Calculated properties

When Li2HgZrF8 [I-4] is calculated with r2SCAN shifted to the HSE06 gap, the long-wavelength refractive index is 1.57, the ion-clamped dielectric constant is 2.48, the n at 589 nm is 1.59, the Δn (long-wavelength limit) is 0.017, the optical birefringence at 589 nm is 0.018 and the Abbe number is 65.

When ZrPd3Al2 [P4/mmm] is calculated with DFT (r2SCAN), the Zr 4d partial density of states at the Fermi level per eV per Zr atom is 1.38, the Pd 4d partial density of states at the Fermi level per eV per Pd atom is 0.23 and the Al 3p partial density of states at the Fermi level per eV per Al atom is 0.27.

We ran DFT (r2SCAN) on Fe2TiGa [P4/mmm] and found that its Ga-site Vzz is 5.78 ×10²¹ V/m², its (Vxx − Vyy)/Vzz at the Ga site is 0.00, its magnitude of the Ga quadrupole coupling constant is 23.9 MHz and its maximum gallium nuclear quadrupole resonance (NQR) frequency is 11.9 MHz.

We ran r2SCAN+rVV10 on CsLi2I2Cl [Cmcm] and found that its number of 5p electrons per cesium atom in filled states is 6.0, its Cs 5p-band center vs. VBM (occupied states) is -7.13 eV, its number of 5p electrons per iodine atom in filled states is 5.7, its I 5p-band center vs. VBM (occupied states) is -0.84 eV, its number of 3p electrons per chlorine atom in filled states is 5.8 and its Cl 3p-band center vs. VBM (occupied states) is -2.73 eV.

When Mg2Pd3Ga9 [C2/c] is calculated with DFT (r2SCAN), the mean atoms-in-molecules (AIM) basin volume for Mg is 6.7 Å3, the mean atoms-in-molecules (AIM) basin volume for Pd is 21.3 Å3 and the mean atoms-in-molecules (AIM) basin volume for Ga is 17.8 Å3.

When RbTlGeS3 [C2/m] is calculated with r2SCAN + spin-orbit coupling, the valence-band spin splitting is 0.00 meV, the VB spin-splitting coefficient α is 0.00 eV Å, the spin-orbit-induced spin splitting in the conduction band is 0.00 meV and the conduction band spin splitting parameter αc is 0.00 eV Å.

When BaSr2SnCl8 [Pmmm] is calculated with r2SCAN+rVV10, the electron band mass is 1.40 m0.

We ran DFT (r2SCAN) on WMoB2 [I-4m2] and found that its avg. Im ε_inter for λ from 800 to 2500 nm is 51.

When MoO3 [Pc] is calculated with r2SCAN+rVV10, the me*[001] is 0.59 m0 and the electron effective mass along the b axis is 1.1 m0.

We ran r2SCAN+rVV10 on CsRbOsO4 [I-4] and found that its Os–O nearest-neighbor distance is 1.77 Å, its Rb–O nearest-neighbor distance is 2.79 Å and its Cs–O nearest-neighbor distance is 2.98 Å.

When MgNi6Al8 [R-3] is calculated with DFT (r2SCAN), the Im ε_inter at ħω = 3 eV is 11 and the Im ε_inter at ħω = 5 eV is 9.3.

When La6MgTe8 [Fm-3m] is calculated with r2SCAN+rVV10, the unscreened intraband plasma energy is 3.48 eV, the energy of the lowest plasmon mode is 12.27 eV, the absorptance averaged over the solar spectrum in the opaque limit is 69 %, the daylight transmission at 10 nm thickness is 79 % and the avg. Im ε_inter for λ from 800 to 2500 nm is 2.0.